Computed values

| formula | case | theory | remark | shortest edge of the pseudocubic cell [Å] | middle edge of the pseudocubic cell [Å] | longest edge of the pseudocubic cell [Å] |
|---|---|---|---|---|---|---|
| polar orthorhombic (Pca21) HfO2 with uncompensated vacancies on 3.12% of the O sites | clamped to the polar phase's (001) plane at -2% biaxial strain, in its own lowest orientation, Hf32O62 cell | DFT-PBEsol | not checked against measurements | 4.914 | 5.123 | 5.239 |